adsorbate-free amorphous HfO2, reaction Ru(tmm)(CO)3 → Ru(tmm)(CO)2* + CO (Ru(tmm)(CO)3 = tricarbonyl(trimethylenemethane)ruthenium), 1.19 nm² cell by rev-vdW-DF2//r2SCAN+rVV10 (remark: r2SCAN+rVV10 missed its lab check on barriers; one patch of a glass that a learned potential made; the adsorbed molecule has a nearly broken bond) => barrier height measured from the adsorbed state 1.26 eV
amorphous SiO2 with 4.1 OH per nm², reaction O-H* + RuCpEt(CO)2 → O-Ru(C5H5)(CO)2* + C2H6 (RuCpEt(CO)2 = dicarbonyl(cyclopentadienyl)(ethyl)ruthenium) at a full inhibitor layer of bis(dimethylamino)dimethylsilane (bound by SiMe2(NMe2)2 + H* → SiC4H12N* + C2H7N; 2.1 per nm²), 1.45 nm² cell, gas at 10 Pa by transition-state theory on r2SCAN+rVV10 (remark: not checked against measurements; a structure isn't fully relaxed; from a constrained structure, not a true saddle; one patch of a glass that a learned potential made; the final products' energy is unknown; the slab has a lower form; with estimated vibrations) => log10 of the net turnover frequency in s⁻¹ at 150 °C, neglecting competing reactions -34.0, log10 of the net turnover frequency in s⁻¹ at 250 °C, neglecting competing reactions -27.7, log10 of the net turnover frequency in s⁻¹ at 350 °C, neglecting competing reactions -23.4
bare Mo(110), reaction C4H10N* + H2 → BuNH2 + H* at a full inhibitor layer of butylamine (bound by BuNH2 → C4H10N* + ½ H2; 5.9 per nm²), 1.54 nm² cell by r2SCAN+rVV10 (remark: this method missed its lab check on layers' densities and losses; a barrierless path may exist; a higher saddle may lie on the way) => ETS − E(separated reactants) 0.21 eV, largest barrier from any local minimum along the path 1.63 eV
a-TiO2 with a surface OH coverage of 4.1 per nm², reaction Mo(C6H6)2 → Mo(C6H6)* + C6H6, 1.46 nm² cell by r2SCAN+rVV10 (remark: one patch of a glass that a learned potential made) => r(Mo–O) for the bond formed, product structure 2.11 Å
(110) face of tungsten with a half monolayer of atomic oxygen adsorbed in threefold hollow positions (2×1 periodicity), reaction Hf(NMe2)4 → C8H23HfN4* + H* (by C-H scission, on the surface's metal atoms; Hf(NMe2)4 = tetrakis(dimethylamido)hafnium) at a full inhibitor layer of aniline (bound by aniline → C6H6N* + ½ H2; 3.5 per nm²), less one molecule per cell,, 1.70 nm² cell, gas at 10 Pa by transition-state theory on r2SCAN+rVV10 (remark: not checked against measurements; with estimated vibrations) => Arrhenius activation energy referenced to the adsorbed state at 250 °C 0.43 eV, log10 A (s⁻¹), reaction from the adsorbed state, 250 °C 8.1, log10 k_fwd (k_fwd in s⁻¹, adsorbed reactant) at 250 °C 4.0, log10 γ (γ = reaction probability per collision) at 250 °C -5.3
clean copper (110) surface, reaction MoO2Cl2 → MoO2Cl* + Cl* at a full inhibitor layer of aniline (bound by aniline → C6H6N* + ½ H2; 3.7 per nm²), less one molecule per cell,, 1.08 nm² cell, gas at 10 Pa by transition-state theory on r2SCAN+rVV10 (remark: not checked against measurements; an upper limit; with estimated vibrations) => log10 γ (γ = reaction probability per collision) at 400 °C 0.0
clean ruthenium (0001) surface, reaction [C3H5O]* + Ru(tmm)(CO)3 → [C3H5O]Ru(tmm)(CO)2* + CO (Ru(tmm)(CO)3 = tricarbonyl(trimethylenemethane)ruthenium) at a full inhibitor layer of acetone (bound by acetone → C3H5O* + ½ H2; 4.4 per nm²), less one molecule per cell,, 1.57 nm² cell by rev-vdW-DF2//r2SCAN+rVV10 (remark: not checked against measurements; a product has no bond to the surface, and might desorb) => reaction energy before product desorption, relative to the separated reactants -0.12 eV, E(separated products) − E(separated reactants) 1.38 eV
O-terminated TiN(111) with 1 ML O on the sites of the next N layer and H on 1/3 of the O atoms, reaction O-H* + Mo(cht)(CO)3 → O-Mo(CO)3(cht·H)* (Mo(cht)(CO)3 = tricarbonyl(cycloheptatriene)molybdenum), 0.93 nm² cell, gas at 10 Pa by transition-state theory on optB88-vdW//r2SCAN+rVV10 (remark: r2SCAN+rVV10 missed its lab check on sticking probabilities; a higher saddle may lie on the way; a lower path may exist; a structure isn't fully relaxed; crowded by its periodic images; the product can fall back, so it assumes a further step that takes 1 s) => log10 of the net turnover frequency in s⁻¹ at 150 °C, neglecting competing reactions -6.5, log10 of the net turnover frequency in s⁻¹ at 250 °C, neglecting competing reactions -8.0, log10 of the net turnover frequency in s⁻¹ at 350 °C, neglecting competing reactions -9.0, log10 of the net turnover frequency in s⁻¹ at 450 °C, neglecting competing reactions -9.7